When B3EuLiS6 (Cc, No. 9) is calculated with HSE06, the calculated lowest direct bandgap is 2.53 eV.